First-principles data

| formula | symmetry | system | theory | remark | result |
|---|---|---|---|---|---|
| NaTl3Br4 | Cmmm | Te substituting for Br (next to 2 Na and 4 Tl), 12.5% Te | hybrid DFT (HSE06) | - | theoretical gap between filled and empty levels 0.000 eV |
| Sn4Ge3Si5 | P3m1, no. 156 | aluminum-for-silicon substitution (Al(Si)) (site 5 of 5), 1 of 15 replaced | DFT (PBEsol) | - | theoretical gap between filled and empty levels 0.000 eV |
| Sc11Ti2Cu13O26 | P1 | far pair | hybrid DFT (HSE06) | - | theoretical gap between filled and empty levels 2.306 eV; net spin moment of the cell 2 μB; largest spin moment on one atom 0.773 μB |
| LaCuW2O8 | P-1, no. 2 | nitrogen-for-oxygen substitution (N(O)) (site 7 of 8), 1 of 16 replaced | DD-RSH-CAM | - | theoretical gap between filled and empty levels 3.819 eV; net spin moment of the cell 1 μB; largest spin moment on one atom 0.884 μB |
| ZrSn4S2Se8 | P3m1, no. 156 | neutral tin vacancy defect (v(Sn)) (site 4 of 4), supercell size: 45 atoms | DFT (PBEsol) | doubtful: the result may owe much to the strain of another method's geometry | theoretical gap between filled and empty levels 0.000 eV |
| W2MoS5Te | P3m1, no. 156 | neutral molybdenum vacancy defect (v(Mo)), supercell size: 36 atoms | HSE06+D3(BJ) | - | theoretical gap between filled and empty levels 0.000 eV; largest spin moment on one atom 0.230 μB |
| W3MoSe4Te4 | P-6m2 | Nb substituting for Mo, 1 in 4 | hybrid DFT (HSE06) | - | theoretical gap between filled and empty levels 0.000 eV |
| Ag2CuAsS4 | I-4, no. 82 | gold-for-silver substitution (Au(Ag)) (site 1 of 2), 1 of 8 replaced | sX-LDA | - | theoretical gap between filled and empty levels 1.221 eV |
| In4NAs3 | P-4m2, no. 115 | silicon-for-nitrogen substitution (Si(N)), 1 of 4 replaced | hybrid DFT (HSE06) | - | theoretical gap between filled and empty levels 0.000 eV |
| MgCd6Te7 | Cm | Sb substituting for Cd (site 3 of 3), 1 in 12 | vdW-DF2 | - | theoretical gap between filled and empty levels 0.127 eV |
| chalcopyrite CuInSe2 | I-42d | W substituting for Cu, 10% W | DFT (PBEsol) | - | theoretical gap between filled and empty levels 0.000 eV |
| ordered In0.25Al0.75As0.25Sb0.75 | Pm, no. 6 | silicon-for-antimony substitution (Si(Sb)) (next to 2 Al and 2 In), 1 of 12 replaced | DFT (PBEsol) | - | theoretical gap between filled and empty levels 0.000 eV |
| AuSnInSe3 | Cmcm | - | DFT (PBEsol) | - | theoretical gap between filled and empty levels 0.090 eV; theoretical widest gap near the Fermi level 0.370 eV |
| KNaWO2F4 | P4/nmm | N substituting for O (site 1 of 2), 25% N | r²SCAN+D3(BJ) | - | theoretical gap between filled and empty levels 1.315 eV |
| calcium fluoride | Fm-3m, no. 225 | ruthenium-for-calcium substitution (Ru(Ca)), 1 of 8 replaced | r²SCAN+rVV10 | doubtful: the run may have ended in a false, metastable or unconverged electronic or spin state | theoretical gap between filled and empty levels 0.000 eV |
| In2Al5Sb7 | Imm2, no. 44 | neutral antimony vacancy defect (v(Sb)) (site 1 of 4), supercell size: 28 atoms | DFT (PBEsol) | - | theoretical gap between filled and empty levels 0.000 eV |
| RuAl2 | I4/mmm | Hg substituting for Al, 25% Hg | MS0 | - | theoretical gap between filled and empty levels 0.000 eV |
| La2ScFeO6 | P-1 | neutral Li interstitial, 30-atom cell | DFT (r2SCAN) | not the ground state | theoretical gap between filled and empty levels 0.000 eV |
| HfZr3S6Se2 | P2/m | Ta substituting for Zr (site 3 of 3), 1 in 6 | HSE06+D3(BJ) | - | theoretical gap between filled and empty levels 0.000 eV |
| M'-YTaO4 | P2/c | Rh substituting for Ta, 1 in 4 | hybrid DFT (HSE06) | - | theoretical gap between filled and empty levels 1.719 eV; net spin moment of the cell 2 μB; largest spin moment on one atom 0.982 μB |
| CaSc4NiO8 | R3m, no. 160 | neutral nickel vacancy defect (v(Ni)), supercell size: 56 atoms | hybrid DFT (HSE06) | - | theoretical gap between filled and empty levels 2.326 eV; net spin moment of the cell 4 μB; largest spin moment on one atom 1.729 μB |
| InAuZrTe3 | P-1, no. 2 | - | hybrid DFT (HSE06) | - | theoretical gap between filled and empty levels 0.027 eV |
| In7N2PAs4 | Imm2, no. 44 | neutral phosphorus on the indium site (P(In)) (site 1 of 7), supercell size: 28 atoms | hybrid DFT (HSE06) | - | theoretical gap between filled and empty levels 0.094 eV |
| Li3Ta3O8N | P1, no. 1 | far configuration | r²SCAN+D3(BJ)-ATM | - | theoretical gap between filled and empty levels 1.675 eV |